r2SCAN+rVV10 run on rhombohedral Bi2Se3, substitutional Pt impurity at the Bi site finished: nearest-neighbour Pt–Se distance, charge state +1 = 2.54 Å, off-center distance of the Pt dopant, charge state +1 = 0.33 Å, nearest-neighbour Pt–Se distance, charge state -1 = 2.48 Å, off-center distance of the Pt dopant, charge state -1 = 0.33 Å